First-principles data

A Cl atom (bonded to Mo; Cl-Mo 2.27 Å) of intact adsorbed MoOCl4 on H-terminated Si(100)-(2×1) (one H per dimer atom) (at a coverage of 0.85/nm²) was studied in HSE06 ΔSCF on r2SCAN+rVV10 geometries (remark: not checked against measurements; partly dissociated, with a bond stretched by over 18%; at best metastable, as a reacted form is lower; a bond of the surface opens), where its Cl 2p3/2 binding energy shift relative to Cl bonded to Mo in gas-phase MoOCl4 equals -2.80 eV.